We ran optB88-vdW//rev-vdW-DF2 on CHCN adsorbed on the Al/Ru-terminated RuAl(110) surface (remark: the same calculation in rev-vdW-DF2 missed its lab check) and found that its formation energy (gas-phase references: CH4, NH3, H2) is 3.24 eV.
When the aqueous cleavage of the Si-O bond of SiF-O at a bridgehead of the cage Si(OSiH2O)3SiH (a cluster model of SiO2) by HF (3 added explicit waters, c(etchant) = 1 mol/L, along the associative path) is calculated with LC-ωPBE-D3(BJ)/SMD//B3LYP-D4 (remark: this method missed its lab check), the Gibbs energy change ΔG for forming the prereaction complex from the separated reactants at 25 °C is 33.6 kJ mol⁻¹, the Gibbs free energy difference ΔG at 25 °C of transition state 1 (Si-F formation accompanied by H transfer) with respect to the sum of the isolated reactants is 57.5 kJ mol⁻¹, the Gibbs free energy of the first intermediate (adduct) relative to the separated reactants at 25 °C is 37.9 kJ mol⁻¹, the relative free energy at 25 °C of the adduct formed as the second intermediate, with the sum of the isolated reactants set to zero is 40.3 kJ mol⁻¹, the Gibbs energy ΔG of the Si–O bond-breaking transition state TS3 at 25 °C referenced to infinitely separated reactants is 43.7 kJ mol⁻¹ and the G_rel of the product complex (25 °C, reference: infinitely separated reactants) is 15.6 kJ mol⁻¹.
When an ordered monolayer of the alkyne C20H38 (R-C≡CH → RCC* + ½ H2, R = octadecyl) on bare Co(0001) surface (Γ = 5.44 molecules nm⁻², 2/cell) is calculated with optB88-vdW on rev-vdW-DF2 geometries (remark: this kind of calculation missed its lab check; such changes were mostly too negative; noisy by about 0.05 eV), the work function shift ΔΦ on coating is -1.37 eV.
When silicon at the oxygen position in bixbyite diindium trioxide [Ia-3, No. 206] (defect charge +4, off-center Si resembling an interstitial next to a vacancy, scattering by free carriers excluded, 1e20 defects per cm³) is calculated with HSE06 (partly with r²SCAN force constants) + T-matrix and Boltzmann transport (remark: the same calculation in r2SCAN missed its lab check on dopants that give free carriers), the mean phonon-defect scattering rate τ⁻¹ at 0.5 THz from the mass perturbation V_M alone is 0.00016 ns⁻¹, the mean phonon-defect scattering rate τ⁻¹ at 1 THz from the mass perturbation V_M alone is 0.0025 ns⁻¹, the mean phonon-defect scattering rate τ⁻¹ at 1.5 THz from the mass perturbation V_M alone is 0.012 ns⁻¹, the mean phonon-defect scattering rate τ⁻¹ at 2 THz from the mass perturbation V_M alone is 0.038 ns⁻¹, the mean phonon-defect scattering rate τ⁻¹ at 3 THz from the mass perturbation V_M alone is 0.15 ns⁻¹ and the mean phonon-defect scattering rate τ⁻¹ at 4 THz from the mass perturbation V_M alone is 0.18 ns⁻¹.
We ran r²SCAN + Kubo-Greenwood on PBEsol geometries on randomly located nitrogen interstitial defects (N_i) in cobalt monosilicide [P213, No. 198] (3.1 per 100 host sites, ferromagnetic initial configuration, static lattice, directionally averaged) (remark: not checked against measurements; unreliable and perhaps mostly an artifact, as the method gives even the perfect crystal a sizable resistivity; the host has few or slow carriers, so it may be off severalfold; this functional tends to overestimate metals' moments) and found that its single-spin-channel residual resistivity ρ_0 (spin parallel to the initial magnetisation) is 880 micro-ohm cm and its spin-resolved residual resistivity for spin opposite to the starting magnetization is 860 micro-ohm cm.
When a Zn atom (neighbours O at 1.97, 2.02 and 2.10 Å; H at 1.68 Å; nearest metal Ga at 3.01 Å; 1.68 Å from the defect) at interstitial H (charge -1; as H on metal; nearest metals Zn at 1.7 Å, Ga at 1.9 Å, Ga at 2.8 Å, In at 2.8 Å and Zn at 2.9 Å) in amorphous phase of In-Ga-Zn-O with 1:3:6 cation stoichiometry is calculated with r2SCAN (remark: such values missed their lab check; a learned potential made the glass; usually not the lowest form at this charge), the nuclear quadrupole coupling constant C_Q of ⁶⁷Zn is 20.6 MHz and the asymmetry parameter of the nuclear quadrupole interaction is 0.79.
When an O atom (bonded to 1 In and 2 Zn; to 2 In and 2 Zn without the defect; 3.62 Å from the defect) at interstitial H (charge -1; as H on metal; nearest metals In at 1.9 Å, Zn at 2.0 Å, In at 2.2 Å, In at 3.0 Å and In at 3.4 Å) in amorphous In-Zn-O with In:Zn = 1:1 is calculated with r2SCAN (remark: such values missed their lab check; a learned potential made the glass; usually not the lowest form at this charge; includes a lasting rearrangement of the glass), the ¹⁷O quadrupole coupling C_Q (eQV_zz/h) is -2.17 MHz and the asymmetry parameter of the nuclear quadrupole interaction is 0.79.
When the transfer of one chlorine atom from CoCl2* to the surface, leaving CoCl*, on Al/Co-terminated CoAl(110) with Co preadsorbed at an areal density of 17.6 nm⁻² (surface cell area 0.91 nm²) is calculated with optB88-vdW//rev-vdW-DF2 (remark: the same calculation in rev-vdW-DF2 missed its lab check on clean surfaces' barriers; the barrier may be too high, as the path starts above the reactants' lowest state; the clean surface's value is doubtful), the transition-state destabilization relative to the clean surface, both energies referenced to the gas (positive = less stable) is -0.55 eV.
We ran RPBE on rescaled rev-vdW-DF2 geometries on outward migration of boron at Ru(10-11) (1.5 boron atoms per square nanometer, reaching the best surface site from the best buried site no deeper than 2.15 Å) (remark: not checked against measurements; a host atom moved far off its site) and found that its overall electronic energy barrier (w/o ZPVE) is 0.44 eV.
We ran transition-state theory on r²SCAN+rVV10 on the etch step *Al + *OH + HF(g) + H2O(g) → *Al-F + H2O(g) + H2O(g) (HF turning OH into H2O, with H2O as the proton's relay) on (10-10)-oriented AlN with one Al–OH bond per surface Al and one N–H bond per surface N (0.93 nm² surface cell) (remark: not checked against measurements; the products lie above the transition state; the surface is metastable, as it has a lower form) and found that its log10 k (k in s⁻¹, reaction from the adsorbed state, 25 °C) is 7.5, its log10 k (k in s⁻¹, reaction from the adsorbed state, 250 °C) is 9.6 and its log10 k (k in s⁻¹, reaction from the adsorbed state, 600 °C) is 10.7.
When a Ru atom (bonded to 6 C, and to 4 Mo of the surface) of intact adsorbed RuCp2 on bare Mo(110) (coverage 0.89 per nm²) is calculated with r²SCAN+rVV10 (remark: partly dissociated, with a bond stretched by over 18%), the shortest Ru–C bond length is 2.23 Å, the longest Ru–C bond is 2.34 Å, the smallest r(Ru–Mo) to a substrate atom is 2.51 Å, the d_max(Ru–Mo) to the surface is 3.00 Å and the z − z(top heavy atom of the adsorbate-free surface) is 2.0 Å.
When a Si atom (bonded to 2 O at 1.65 to 1.74 Å, 1 Hf at 2.60 Å and 1 Zr at 2.76 Å; 1.0 Å from the defect's centre; 0.1 Å into the amorphous SiO2 from the interface) at an O vacancy (charge -2; 0.4 Å into the orthorhombic Hf0.5Zr0.5O2 from the interface) in a stack of orthorhombic Hf0.5Zr0.5O2(100) on amorphous SiO2 is calculated with r²SCAN ΔSCF on HSE06 geometries (remark: atoms' shifts narrowly missed their lab check; one small model of the interface; the alloy is an ordered stand-in; the frozen core made Si's shifts 12% too large in test molecules), the core-level shift (CLS) of Si 2p from its mean binding energy inside the pristine (defect-free) amorphous SiO2 is -4.28 eV.
When an O atom (neighbours In at 2.12 Å (which has 5 O), In at 2.18 Å (5 O), In at 2.19 Å (5 O), In at 2.23 Å (6 O); 2.71 Å from the defect) at an O vacancy (charge +2; the missing O was bonded to 2 In, 1 Ga and 1 Zn; nearest metals In at 2.3 Å, In at 2.5 Å, Ga at 2.5 Å, Zn at 2.5 Å and In at 3.3 Å) in amorphous phase of In-Ga-Zn-O with 1:2:1 cation stoichiometry (broadening of 1 eV, energy axis shifted so the ZnO peak matches experiment) is calculated with LAK with a full core hole on r²SCAN geometries (remark: not checked against measurements; a learned potential made the glass), the O K-edge absorption cross section at the 1st of 3 peaks is 0.88 Mb, the O K-edge absorption cross section at the 2nd of 3 peaks is 0.88 Mb and the maximum cross-section of the 3rd of 3 peaks in the O K-edge absorption spectrum is 0.65 Mb.
When an O atom (neighbours In at 2.14 Å (which has 5 O), In at 2.21 Å (5 O), In at 2.27 Å (5 O), In at 2.31 Å (6 O)) in amorphous In-Ga-O with In:Ga = 3:1 (pristine, quenched model 6, 1 eV broadening, energies calibrated against the measured ZnO peak) is calculated with r²SCAN with half a core hole (remark: such values missed their lab check; a learned potential made the glass), the O K-edge absorption onset at a cross section of 0.25 Mb is 531.08 eV, the absorption-weighted mean photon energy ⟨E⟩ at the O K edge from 528 to 548 eV is 538.25 eV, the energy position of peak 1 of 3 in the O K-edge X-ray absorption near-edge structure is 532.9 eV, the absorption peak position E_peak at the O K edge (peak 2 of 3) is 537.5 eV and the O K-edge XANES peak position (peak 3 of 3) is 542.7 eV.
When an O atom (bonded to 1 Si at 1.65 Å and 2 Ga at 1.98 to 2.00 Å; 3.0 Å from the defect's centre; 0.6 Å into the amorphous SiO2 from the interface at the Ga face (0001) of GaN) at an N vacancy with added O (charge +1; 1.3 Å into the GaN from the interface at the Ga face (0001) of GaN) in a stack of GaN with SiO2 films on its polar faces is calculated with PBEsol ΔSCF on HSE06 geometries (remark: atoms' shifts narrowly missed their lab check; one small model of the interface), the core-level shift (CLS) of O 1s from its mean binding energy inside the pristine (defect-free) amorphous SiO2 is 0.00 eV, the O 1s core-level shift in the initial-state approximation, relative to the average for atoms inside the amorphous SiO2 in the absence of the defect is 1.32 eV and the final-state relaxation component of the oxygen 1s photoemission shift from the average line inside the amorphous SiO2 before the defect is introduced is -1.32 eV.
When the reaction SiH3N(CH3)2* → N(CH3)2* + SiH3* on Si-terminated PtSi(011) (axes b < a < c) precovered with 6.3 Cl per nm² (surface cell area 1.58 nm²) is calculated with r²SCAN+rVV10//rev-vdW-DF2 (remark: the same calculation in rev-vdW-DF2 missed its lab check on clean surfaces' barriers; the surface itself rearranges), the reaction barrier measured from the adsorbed reactant is 1.23 eV and the apparent activation energy relative to the gas-phase reactant is 0.86 eV.
We ran r2SCAN on zincblende Al0.67Sc0.33N with 4.17% of the anion sites occupied by As (cell and ions relaxed to zero stress, single Al32Sc16N46As2 SQS cell) (remark: the same calculation in HSE06 missed its lab check) and found that its computed electronic band gap (counting any defect levels) is 2.4 eV.
When an O atom (bonded to 3 Zn; 3.39 Å from the defect) at interstitial H (charge +1; as a hydroxyl; nearest metals Zn at 2.3 Å, Zn at 2.3 Å, Zn at 2.4 Å, Zn at 2.6 Å and Zn at 2.9 Å) in amorphous Ga-Zn-O with Ga:Zn = 1:5 is calculated with r2SCAN (remark: such values missed their lab check; a learned potential made the glass), the ¹⁷O quadrupole coupling C_Q (eQV_zz/h) is 2.95 MHz and the asymmetry parameter of the nuclear quadrupole interaction is 0.56.
When Ag migration by the vacancy mechanism in TiSi2 [Cmcm] (on Ti's site, paired with a vacancy of Ti, axes a < c < b, rich limits set by the pure elements or spontaneous vacancies, ignoring other compounds) is calculated with RPBE on r²SCAN geometries (remark: the same calculation in r2SCAN missed its lab check; an upper bound; diffusion in real samples may be far faster), the Ti-rich activation energy for diffusion via equilibrium vacancies is 6.14 eV and the Si-rich activation energy for diffusion via equilibrium vacancies is 4.76 eV.
When the (301) surface of Ni [Fm-3m] (unreconstructed, vicinal to (100)) is calculated with RPBE on rescaled PBEsol geometries (remark: not checked against measurements), the electron work function is 4.4 eV. In the lab, Ni (Fm-3m) shows a work function of 4.91 eV (mean of literature values).
When Ga_As defect close to the pseudomorphic In0.5Ga0.5As-on-InP(001) interface (1.0 Å from interface 1 on the In0.5Ga0.5As side, at a site with 1 Ga and 3 In nearest neighbours) is calculated with r2SCAN (remark: one site in one model; shallow levels aren't counted), the charge state stable throughout the band gap of In0.5Ga0.5As is 0.00 e.
When the recoil ejection of NH3 from the surface of initially bare β-Si3N4(10-10), then modified (added HF: 6.8 per nm²) (outward-normal kick to the whole NH3, not covalently bound, N 0.69 Å below the topmost atom, 1.32 nm² surface cell at 0 K) is calculated with r²SCAN molecular dynamics (remark: not checked against measurements), the estimated final outward KE of escaped NH3 following a recoil of 0.6378 eV is 0.16 eV and the estimated final outward KE of escaped NH3 following a recoil of 1.063 eV is 0.58 eV.
When the O atom (of those within 4 Å) whose 1s level changes most at an O vacancy holding two H (charge 0) in amorphous phase of In-Ga-Zn-O with 3:1:1 cation stoichiometry is calculated with LAK ΔSCF on r²SCAN geometries (remark: not checked against measurements; a learned potential made the glass; some sites aren't minima in HSE06; some sites include a lasting rearrangement of the glass), the O 1s BE shift vs. the defect-free film's O mean (average of 8 sites) is -0.01 eV, the O 1s core-level binding energy shift relative to the O average in the defect-free film (minimum over 8 sites) is -0.58 eV, the shift in O 1s core-electron binding energy (ΔCEBE) from the O average of the film without defects, maximum of 8 sites is 0.82 eV and the 1-sigma scatter of the oxygen 1s core-electron binding energy shift (ΔCEBE) across 8 sites is 0.55 eV.
We ran HSE06 (partly with r²SCAN force constants) + T-matrix on tantalum at the boron position in boron nitride [F-43m, No. 216] (charge-neutral, N↑ − N↓ = 2) (remark: not checked against measurements; leaves out scattering by the defect's spin or reorientation; the force constants are rough) and found that its minimum resonant phonon-scattering frequency, sharp or broad, from the phase shifts δ(ω) is 2.5 THz.
We ran HSE06 on interstitial H near the interface of nitrided SiO2 on 4H-SiC(11-20) (within amorphous SiO2, 2.1 Å off interface 1, attached to 1 N in charge state q = +1, to 1 Si in charge state q = -1) (remark: one site in one model; its depth differs with its charge; this method missed its lab check; includes rebonding) and found that its mass-weighted distortion ΔQ (+1/-1) is 7.1 amu^½ Å.
When a bilayer of MoSSe (Se-Mo-S from the bottom) on MoSSe (S-Mo-Se from the bottom) sliding from AbA BcB to AbA CaC stacking (at -2% biaxial strain, sites lettered from the bottom, anions in capitals) is calculated with LDA (remark: not checked against measurements; the LDA lacks long-range dispersion), the interlayer binding energy per unit area is 11.96 meV Å⁻².
When a Zn atom (bonded to 3 O; 3.00 Å from the defect) at interstitial H (charge +1; as a hydroxyl; nearest metals Ga at 2.4 Å, Ga at 2.4 Å, Ga at 2.4 Å, Ga at 2.5 Å and Ga at 2.9 Å) in amorphous Ga-Zn oxide (Ga:Zn = 5:1) is calculated with r2SCAN (remark: such values missed their lab check; a learned potential made the glass), the nuclear quadrupole coupling constant C_Q of ⁶⁷Zn is 44.9 MHz and the asymmetry parameter of the nuclear quadrupole interaction is 0.20.
We ran LAK on r²SCAN geometries on heavily V-doped ZnO (P6₃mc) at a doping level of 5.9×10²⁰ cm⁻³ (1.39% of Zn replaced) (neutral dopants in a periodic supercell, undoped r2SCAN lattice parameters, without SOC) (remark: not checked against measurements) and found that its Fermi energy above the conduction band edge for jellium doping of the pure host to the same electron density is 0.836 eV.
When thermally activated (plasma-free) ALD of Ti5Si3 on Ti5Si3(0001) exposing both Si and Ti, half-cycles in the order TiCl4, SiH2I2 (doses: 10 Pa for 2 s then 100 Pa for 10 s, with 5 s purges) is calculated with a mean-field microkinetic model on rev-vdW-DF2 (worse than guessing on published processes) (remark: this model missed its lab check; some by-products' volatility is assumed; no growth of Ti5Si3; that may be false, as this functional puts deposition too far uphill), the net growth per cycle of silicon at a deposition temperature of 100 °C is 0.00 atoms/nm², the net growth per cycle of titanium at a deposition temperature of 100 °C is 0.00 atoms/nm², the net growth per cycle of silicon at a deposition temperature of 200 °C is 0.036 atoms/nm², the net growth per cycle of titanium at a deposition temperature of 200 °C is 0.018 atoms/nm², the net growth per cycle of silicon at a deposition temperature of 300 °C is 0.21 atoms/nm² and the net growth per cycle of titanium at a deposition temperature of 300 °C is 0.11 atoms/nm².
When S on C's site next to interstitial N in 4H-SiC [P63mc] (4H polytype, charge 0, spin 1/2, on the hexagonal site of C, about C1 symmetry, nucleus: C with 4 Si at 1.86 to 1.90 Å, 1.86 Å from the atom with the most spin) is calculated with HSE06 (remark: this charge is never the stable one), the Voronoi spin population of the atom is 0.030 electrons, the s-projected spin magnetization within the atom's PAW sphere is 0.004 electrons and the integrated p spin density inside the atomic PAW sphere is 0.006 electrons.
We ran rev-vdW-DF2 on Rh(CH2CHCH)(CO)2* dissociation into Rh(CO)2* and CH2CHCH* on Rh(100) and found that its rhodium-carbon distance in the activated complex (bond being broken) is 2.65 Å, its rigid-slab imaginary frequency at the first-order saddle point, given as a positive number is 85 cm-1, its net Bader charge of the adsorbate at the transition state is -0.57 e and its ZPE(TS) − ZPE(reactant state) is -0.02 eV.
When the Sb cluster of 3 atoms on the hydroxylated α-Al2O3(0001) surface, with 15.3 bridging OH per nm² (most stable structure located, not reacted with the substrate) is calculated with r²SCAN+rVV10 (remark: this method missed its lab check; the flat form isn't level), the per-atom dissociation energy of the supported cluster into isolated adatoms is 1.60 eV, the energy cost of splitting off one atom as an isolated adatom is 2.30 eV and the mean adsorption energy per atom relative to free atoms (positive = exothermic) is 2.06 eV.